| Compound | Space group | Case | Method | Remark | Result |
|---|---|---|---|---|---|
| SrLi₂GeS₂Se₂ | C2 | -2% biaxial strain in the (001) plane | PBEsol | without LO-TO splitting | highest phonon wavenumber at q = 0 (without LO–TO splitting) 409 cm^-1 |
| ordered Mg₀.₄Zn₀.₂Cd₀.₄S₀.₄Te₀.₆ | Cm | - | PBEsol | - | bulk modulus B 46 GPa |
| BaRaCaSO₆ | F4̄3m | - | DD-RSH-CAM | - | calculated bandgap energy 6.48 eV |
| SrAuIn₂Ge | I4mm | +1% uniaxial strain along [110], other dimensions held | OFR2 | - | near-Fermi-level density of states (DOS, window half-width ≈ 0.2 eV) 0.252 states/eV per atom; elastic strain energy 0.764 meV per atom; uniaxial stress σ (positive in tension) 0.944 GPa |